Computed values

an O vacancy with added H and F near the interface of amorphous Al2O3 on amorphous InGaZn4O7 (0.1 Å into the amorphous Al2O3 from interface 1) was studied in HSE06 (remark: one site in one model; shallow levels aren't counted), where its q for E_VBM ≤ EF ≤ E_CBM in a-InGaZn4O7 equals 2 e.
Ti substituting for Zn near the a-HfO2/a-InGaZn4O7 interface (2.0 Å into the amorphous InGaZn4O7 from interface 1) was studied in TASK (remark: one site in one model; shallow levels aren't counted), where its q for E_VBM ≤ EF ≤ E_CBM in a-InGaZn4O7 equals 2 e.